Crystal; Case; Theory; Remark; Binding energy (positive if bound) relative to interstitial H 5.4 Å into the amorphous HfO2 (Fermi level at mid-gap of monolayer MoS2) [eV]; Binding energy (positive if bound) relative to interstitial H 5.4 Å into the amorphous HfO2 (Fermi level at the CBM of monolayer MoS2) [eV]
an O dangling bond (backed by three Hf) with added H near the interface of amorphous HfO2 on monolayer MoS2; 1.5 Å into the amorphous HfO2 from interface 2; HSE06+D3(BJ); "one site in one model; a lower structure may be missing; not checked against measurements"; 0.41; 0.41